Neutral antisite Sn on the Si sublattice (site 4 of 4) in ordered Sn0.25Si0.25Ge0.5 in P1, #1 (32-atom cell, from the pure elements) was studied in PBEsol, where its defect formation energy equals 0.10 eV.
Within PBEsol, neutral antisite Rh on the La sublattice in MgLaRh4 in F-43m, #216 (24-atom cell, from the pure elements) is found to have a defect formation energy of 2.88 eV.
Within r2SCAN, a neutral Br vacancy (4-fold site) in Na2CdBr4 in Cmmm (28-atom cell, from the pure elements) is found to have a defect formation energy of 3.76 eV.
A neutral Pt vacancy (next to 1 Ca, 4 Pt, 3 Sn and 3 Y) in CaYPt4Sn2 in P-6m2 (32-atom cell, from the pure elements) was studied in r2SCAN, where its defect formation energy equals 1.50 eV.
A neutral Ge vacancy in TiGeO4 in I41md, #109 (48-atom cell, from the pure elements) was studied in HSE06 (remark: doubtful: it includes the strain energy of another functional's geometry), where its defect formation energy equals 12.47 eV.
A neutral Pd vacancy (11-fold site) in Pd7AlGe2 in I4/mmm, #139 (30-atom cell, from the pure elements) was studied in OFR2 (remark: doubtful: it includes the strain energy of another functional's geometry), where its defect formation energy equals 1.44 eV.
Within PBEsol, a neutral Si vacancy (site 2 of 2) in Ta2MoSi2C5 in P3m1, #156 (40-atom cell, from the pure elements) is found to have a defect formation energy of 4.79 eV.
Within PET-OMAD-S (machine-learned potential), a neutral Al vacancy in TaW6Al in P4/mmm, #123 (32-atom cell, from the pure elements) is found to have a defect formation energy of 2.70 eV.
A neutral P vacancy (site 4 of 4) in Ga2AlP2As in P1, #1 (24-atom cell, from the pure elements) was studied in HSE06 (remark: doubtful: it includes the strain energy of another functional's geometry), where its defect formation energy equals 3.65 eV.
Neutral antisite Sb on the Br sublattice in La5Sb3Br in P63/mcm, #193 (36-atom cell, from the pure elements) was studied in optB88-vdW (remark: doubtful: it includes the strain energy of another functional's geometry), where its defect formation energy equals 2.11 eV.
Within r²SCAN+SOC, a neutral C vacancy (next to 6 Ti) in Ti6VMoC4 in R3m (24-atom cell, from the pure elements) (remark: doubtful: it includes the strain energy of another functional's geometry) is found to have a defect formation energy of 2.87 eV.
Within LDA, a neutral S vacancy in Hf3TiS2Se6 in C2/m (36-atom cell, from the pure elements) (remark: doubtful: it includes the strain energy of another functional's geometry) is found to have a defect formation energy of 3.42 eV.
A neutral N vacancy (4-fold site) in LaTaN2O in Pmc21, #26 (40-atom cell, from the pure elements) was studied in PBEsol, where its defect formation energy equals 2.75 eV.
Neutral antisite Rh on the Ti sublattice in TiRh5As in P4/mmm, #123 (28-atom cell, from the pure elements) was studied in PET-OMAD-S (machine-learned potential), where its defect formation energy equals 2.97 eV.
A neutral La vacancy (site 3 of 3) in ordered LaIn0.2Al0.8 in P4/mmm, #123 (40-atom cell, from the pure elements) was studied in HSE06 (remark: doubtful: it includes the strain energy of another functional's geometry), where its defect formation energy equals 2.28 eV.
Within TM, a neutral O vacancy (site 2 of 6) in Sc3ZrO6 in P21/m, #11 (40-atom cell, from the pure elements) (remark: doubtful: it includes the strain energy of another functional's geometry) is found to have a defect formation energy of 6.75 eV.
Within HSE06, a neutral In vacancy (7-fold site) in Ba3Mg2In7 in C2/m, #12 (36-atom cell, from the pure elements) (remark: doubtful: it includes the strain energy of another functional's geometry) is found to have a defect formation energy of 1.06 eV.
Within HSE06, a neutral O vacancy (next to 2 Ti) in Ba3ZrTi2O9 in Amm2 (30-atom cell, from the pure elements) (remark: doubtful: it includes the strain energy of another functional's geometry) is found to have a defect formation energy of 6.01 eV.
Within r2SCAN, a neutral Bi vacancy in KP2BiS6 in P21, #4 (40-atom cell, from the pure elements) is found to have a defect formation energy of 3.83 eV.
Within r2SCAN, a neutral Co vacancy in MoCoP in Pnma, #62 (24-atom cell, from the pure elements) is found to have a defect formation energy of 1.17 eV.
Within PBEsol, a neutral Pd vacancy (site 3 of 3) in La2Pd4GeAs3 in P-4m2 (30-atom cell, from the pure elements) is found to have a defect formation energy of 1.53 eV.
Within r²SCAN+rVV10, a neutral O interstitial in PbPo in Fm-3m (32-atom cell, Po-rich) is found to have a defect formation energy of -0.06 eV.
Within r²SCAN+D3(BJ), a neutral S vacancy (site 1 of 3) in a sheet of Pt2S3Se (36-atom cell, from the pure elements) is found to have a defect formation energy of 2.22 eV.
Neutral antisite Ta on the Nb sublattice in TiTa5Nb2 in I4/mmm, #139 (32-atom cell, from the pure elements) was studied in PET-OMat-S (machine-learned potential), where its defect formation energy equals -0.02 eV.